{"compound": "an isolated pair of neutral Sr atoms", "system": "lowest electronic state found, relative to the separate atoms", "method": "scalar-relativistic r²SCAN", "remark": "not checked against measurements", "interaction energy at a separation of 2.2 Å [eV]": 4.450, "interaction energy at a separation of 2.4 Å [eV]": 2.763, "interaction energy at a separation of 2.6 Å [eV]": 1.837, "interaction energy at a separation of 2.8 Å [eV]": 1.308, "interaction energy at a separation of 3 Å [eV]": 0.921, "interaction energy at a separation of 3.25 Å [eV]": 0.496}
{"compound": "Cl substituting for Al at the Σ3 (111)[1-10] symmetric tilt grain boundary in CsCl-type RhAl", "system": "one solute atom per 0.61 nm²", "method": "RPBE", "remark": "not checked against measurements", "solute segregation energy to the energetically preferred site from a substitutional site in bulk RhAl (negative if bound) [eV]": -1.32}
{"compound": "a-InGaZnO4 (low density, 5.53 g/cc)", "system": "O atom (bonded to 1 In and 2 Ga at 1.86 to 2.16 Å), melt-quench model no. 8, without defects", "method": "r²SCAN with semicore states", "remark": "such values missed their lab check; a learned potential made the glass", "nuclear quadrupole coupling constant C_Q of ¹⁷O [MHz]": 4.37}
{"compound": "D024 HfPd3", "system": "r²SCAN geometry", "method": "PBEsol + Boltzmann transport with a constant relaxation time", "remark": "the same calculation in r2SCAN missed its lab check on Hall coefficients for a constant mean free path; a component's sign depends on the scattering that is assumed", "low-field Hall coefficient R0 for H ∥ a at T = 295 K [×10⁻¹⁰ m³/C]": 11.4, "low-field ordinary Hall coefficient RH at 295 K for B ∥ c [×10⁻¹⁰ m³/C]": 33.7, "orientationally averaged weak-field ordinary Hall coefficient at 295 K [×10⁻¹⁰ m³/C]": 18.8}
{"compound": "gaseous Bi(CF3)3", "method": "PBE0-D3(BJ)", "electric dipole moment [D]": 3.10, "E_HOMO [eV]": -8.59, "theoretical HOMO-LUMO separation [eV]": 6.76, "zero-point vibrational energy (ZPVE) [kJ mol⁻¹]": 106.3, "molar entropy under standard conditions of pressure, 298 K [J/(mol K)]": 510, "harmonic frequency of the mode with the highest IR intensity [1/cm]": 1097}
{"compound": "gas-phase ion-pair formation e⁻ + AsMe3 → AsMe2⁺ + CH3⁻ + e⁻", "method": "B2GP-PLYP-D3(BJ)//ωB97X-D3(BJ)", "remark": "not checked against measurements", "0 K thermochemical threshold energy [eV]": 10.55}
{"compound": "pristine Mo(110)", "system": "reaction [C4H7O]* + Mo(CO)6 → [C4H7O]Mo(CO)5* + CO at a full inhibitor layer of butanal (bound by butanal → C4H7O* + ½ H2; 5.9 per nm²), less one molecule per cell,, lateral cell area: 1.54 nm²", "method": "r²SCAN+rVV10", "remark": "not checked against measurements; a higher saddle may lie on the way; an unconfirmed saddle", "ETS relative to the separated reactants [eV]": 2.35, "transition-state energy relative to the adsorbed state [eV]": 2.79}
{"compound": "diamond-cubic germanium", "system": "monovacancy, at the measured lattice, charge -1, spin 1/2, about Cs symmetry, nucleus: Ge with 4 Ge at 2.46 to 2.53 Å, 5.75 Å from the atom with the most spin", "method": "DD-PBE0 on HSE06 geometries", "remark": "probably depends on the cell's size; sensitive to the k-mesh; the isotropic part lacks core polarization", "⁷³Ge isotropic HF parameter a [MHz]": -11.9, "b(⁷³Ge) (hyperfine tensor with A∥ = a + 2b) [MHz]": -1.59}